## CoFe(110) slab (space group Pm-3m), 9.9 Å film
r2SCAN results
γ_surf: 2.7 J m⁻²

## Mo2Zn (space group P-3m1), (10-10) surface, 19.1 Å film
HSE06 results
remark: doubtful: it includes the strain energy of another functional's geometry
γ_surf: 3.4 J m⁻²

## Hf3IrAl3Si2(10-10) slab (space group P-62m), 5.7 Å film
PBEsol results
γ_surf: 1.8 J m⁻²

## Cr2MnZnF8(100) slab (space group C2/m), 10.2 Å film
PBEsol results
remark: not the ground state
γ_surf: 0.5 J m⁻²

## TiSn2(010) slab (space group Fddd), 9.7 Å film
HSE06 results
remark: doubtful: it includes the strain energy of another functional's geometry
γ_surf: 1.0 J m⁻²

## Mg2InBi(100) slab (space group Pmmn), 13.3 Å film
r2SCAN+D4+SOC results
remark: doubtful: the cells may differ in a second way, such as a distortion that only some of them made, so their differences needn't come from the stated change
γ_surf: 0.3 J m⁻²

## LaYSbO2(100) slab (space group I4mm), 7.8 Å film
HSE12 results
remark: doubtful: it includes the strain energy of another functional's geometry
γ_surf: 0.9 J m⁻²

## LaAu6(010) slab (space group C2/c), 7.8 Å film
HSE06 results
remark: doubtful: it includes the strain energy of another functional's geometry
γ_surf: 0.9 J m⁻²

## Ir4RhAl5(110) slab (space group P4/mmm), 6.3 Å film
r2SCAN results
γ_surf: 2.2 J m⁻²

## Sc2RhZn (space group Fm-3m), (110) surface, 9.2 Å film
optB86b-vdW results
remark: doubtful: it includes the strain energy of another functional's geometry
γ_surf: 1.5 J m⁻²

## V2Mo5 (space group C2/m), (100) surface, 9.6 Å film
HSE06 results
remark: doubtful: it includes the strain energy of another functional's geometry
γ_surf: 3.6 J m⁻²

## BaHfSe3(110) slab (space group Cmcm), 10.0 Å film
WC results
remark: doubtful: it includes the strain energy of another functional's geometry
γ_surf: 0.3 J m⁻²